Calculated properties

r²SCAN+rVV10 gives Cs2PoI6 in Fm-3m a specific heat at constant volume at 298 K of 0.180 J/(g K).

DFT (r2SCAN) predicts that BeP$_2$ in P4$_1$2$_1$2 (at 300 kelvin) has a frequency at which the normalised accumulated lattice thermal conductivity for 100 nm crystallites reaches 50% of 131 cm-1 and a frequency at which the normalised accumulated lattice thermal conductivity for 100 nm crystallites reaches 90% of 217 cm-1.